We ran an optimally tuned hybrid (PBE-based, with a spin-orbit correction) on monoclinic Li₅ReO₆ (C2/m) and found that its computed smallest vertical gap minus fundamental gap at the optimally tuned hybrid level is 0.09 eV. When RbRhP (P4/nmm) is calculated with optB86b-vdW, the heat of formation is -0.6 eV atom⁻¹. When tetragonal BeGa₂O₄ (I4̄2d) is calculated with r2SCAN meta-GGA, the highest hole effective mass in any crystal direction is 4.91 m₀, the VB1–VB2 splitting at the VBM is 0.05 eV, the minimum interband spacing to the next-higher band over near-edge electron states is 2.93 eV and the smallest energy separation to the next band among states near the valence band maximum is 0.00 eV. We ran r2SCAN meta-GGA on trigonal Li₂SiF₆ (P3̄1m) and found that its net magnetic moment μ is 0.0 μB/atom. When CsCd2 (Imma) is calculated with a learned potential, on a structure that the potential relaxed and DFT didn't, the volume after relaxation with a machine-learning interatomic potential instead of DFT is 35.38 Å³/atom, the MLIP formation energy (MLIP-relaxed structure, no DFT relaxation) is 0.009 eV atom⁻¹ and the energy relative to competing phases from a machine-learning potential, on a geometry optimized with the potential but not with DFT is 61 meV/atom. We ran r²SCAN+rVV10, averaged at 300 K on Sr2GeSe4 (Ama2) and found that its direction-averaged hole mass is 1.53 m₀. We ran r2SCAN meta-GGA on NaBrCl2 (R-3m) and found that its ion-clamped dielectric constant is 3.07, its minimum optical phonon frequency at q = 0 is 93 cm⁻¹ and its highest zone-centre phonon wavenumber with the longitudinal-optical (LO) correction is 305 cm⁻¹. When Rb2RhH7 (Fmm2) is calculated with r2SCAN meta-GGA, the dS/dΩ of the strongest Raman line within 1800–2800 cm⁻¹ is 134.8 10⁻⁹ per cm and steradian. We ran r2SCAN meta-GGA on tetragonal RbAu₅P₂ (I4/mmm) and found that its V/N is 30 Å³/atom. We ran anisotropic Eliashberg theory in r²SCAN on cubic CuGaAl (F4̄3m) and found that its T_c (anisotropic Eliashberg, r2SCAN) is 0.0 K. When defect chalcopyrite HgIn₂Te₄ is calculated with r²SCAN+rVV10, the heat of formation is -0.4 eV atom⁻¹. When orthorhombic CaCu (Cmcm) is calculated with r2SCAN meta-GGA, the resistivity ρ at 300 K is 9 uOhm cm.